Simulation summary

1. tetragonal Ni₂MgP₂ in I4/mmm, No. 139, Co_{Ni} center, substitution level 1/10: HSE06 electronic DOS in a window of about ±0.4 eV centered on the Fermi energy 0.318 states/eV per atom